Task: estimate the DFT (PBEsol) result for TaPd [Pmma].
Answer: theoretical band gap 0.00 eV